Task: estimate the r²SCAN+rVV10 result for monoclinic Sn6SbTe3S2 in C2/m, No. 12.
Answer: absorption cross section per unit volume of a small sphere in water from 400 to 700 nm 9.1 μm²/μm³ and absorption cross section per unit volume of a small sphere in water from 700 to 1350 nm 2.4 μm²/μm³

Q: What does r2SCAN give for cubic Cr2LiS4 in Fd-3m, No. 227?
A: The cell volume per atom is 17.7 A^3/atom.

Q: What does r²SCAN+rVV10 give for orthorhombic GaYBa2Te5 in Cmc21, No. 36?
A: The elastic stiffness C11 is 72.1 GPa, the elastic stiffness C12 is 18.4 GPa, the elastic stiffness C13 is 26.7 GPa, the elastic stiffness C22 is 43.2 GPa, the elastic stiffness C23 is 24.2 GPa and the elastic stiffness C33 is 45.6 GPa.

Q: What does r²SCAN+rVV10 give for tetragonal AcPbO2Br in I4mm, No. 107?
A: The bulk modulus is 38 GPa.

Q: What does r2SCAN give for cubic InTa6Sb in Pm-3, No. 200?
A: The calculated band gap is 0.00 eV.

Q: What does r2SCAN give for Cu2TiS3 in Cc?
A: The energy offset between the first and second valence bands is 0.18 eV.

Q: What does r2SCAN give for monoclinic InPtLa3 in C2/m, No. 12?
A: The ρλ along the worst axis is 36.4 ×10⁻¹⁶ Ω m².

Task: estimate the r2SCAN result for rhombohedral Al3VHf2 in R-3m, No. 166.
Answer: 5d-projected local density of states at the Fermi level per eV per hafnium atom 0.48, 3d-projected local density of states at the Fermi level per eV per vanadium atom 0.23 and 3p-projected local density of states at the Fermi level per eV per aluminum atom 0.066

Task: estimate the r2SCAN result for orthorhombic Sc3Se2S in Immm, No. 71.
Answer: ħω_p (intraband, unscreened) 4.48 eV, lowest unscreened intraband plasma energy over electric-field directions 2.26 eV, lowest-energy plasmon 2.56 eV, width of the transparent region above the plasmon frequency 0.00 eV, negative of the ratio of the real to the imaginary part of the permittivity at 633 nm 0.85 and total solar absorptance of an opaque surface 42 %

Task: estimate the r2SCAN result for tetragonal Ga4Pt3TiLa2 in P-4m2, No. 115.
Answer: hyperbolic bandwidth 0.00 eV and avg. Im ε_inter for λ from 800 to 2500 nm 36

Task: estimate the r2SCAN result for orthorhombic Ba6Ge5N2 in Pmmn, No. 59.
Answer: formation enthalpy -0.74 eV atom⁻¹

Task: estimate the r²SCAN + spin-orbit coupling result for monoclinic PbRbSbO4 in P21/m, No. 11.
Answer: valence-band spin-splitting energy 0.00 meV, spin-splitting parameter α of the valence band 0.00 eV Å, spin splitting ΔCB 0.00 meV and spin-splitting parameter α of the conduction band 0.00 eV Å